PET-OMAD-S (machine-learned potential) predicts that GeSb2S4 [I-4m2] has an energy of formation of -0.2 eV per atom.
PET-OMat-S (machine-learned potential) predicts that Cr2Se3 [P-31c] (+3% biaxial strain in the (0001) plane, other dimensions held) has an energy relative to the unstrained cell of 15.87 meV/atom and a mean in-plane stress, positive in tension of 3.834 GPa.